Task: estimate the r²SCAN+rVV10 result for WZ Ga$_{0.67}$Sc$_{0.33}$N(0001) between W-terminated WN(0001) plates with no voltage across them (8 cation planes thick, ordered alloy with zigzag chains of the rarer cation, NiAs-type WN strained to fit the film, single domain, planes counted from the interface that the polarization points away from) (remark: not checked against measurements; an interface reacted).
Answer: mean cation Bader charge q$_{Bader}$ in cation plane 1 1.02 e, mean cation Bader charge q$_{Bader}$ in cation plane 2 1.66 e, mean cation Bader charge q$_{Bader}$ in cation plane 3 1.70 e, mean cation Bader charge q$_{Bader}$ in cation plane 4 1.70 e, mean cation Bader charge q$_{Bader}$ in cation plane 5 1.70 e and mean cation Bader charge q$_{Bader}$ in cation plane 6 1.70 e

Q: What does PBEsol on HSE06 geometries give for Al on Ga's site next to Mn on Ga's site in wurtzite GaN in P63mc (charge 0, spin 2, about Cs symmetry, nucleus: Al with 4 N at 1.87 to 1.90 Å, part of the defect, 3.2 Å from the atom with the most spin) (remark: the isotropic part lacks core polarization)?
A: The a$_{iso}$(²⁷Al) is 3.96 MHz and the ²⁷Al anisotropic hyperfine constant b (A∥ = a + 2b) is 0.57 MHz.

Task: estimate the r2SCAN result for a Ge$_{i}$ center in titanium diboride (TiB$_2$) in P6/mmm (remark: not checked against measurements; may not be converged with the cell's size; it pushes an atom of B off its site).
Answer: Ge defect formation energy (reference: elemental bulk Ge) 9.87 eV

Task: estimate the r2SCAN result for cubic BN (F-43m) with Si on 3.12% of the N sites (2.7×10²¹ cm⁻³) (periodic array of neutral dopants, at the undoped r2SCAN lattice, site symmetry 3m, no spin-orbit coupling) (remark: not checked against measurements; another form is close in energy, and other methods may prefer it).
Answer: band velocity ratio to the undoped crystal, valence band, unfolded from the dopant superlattice, at the one-hole-per-dopant level 0.81, fraction of spectral weight preserved in the unfolded valence band at the energy that one hole per impurity atom would reach 66 %, fraction of valence-band states on Si at the Fermi energy set by one hole per dopant 1.4 % and replaced-atom fraction of the undoped host valence band at the level that one hole per dopant would reach 2.6 %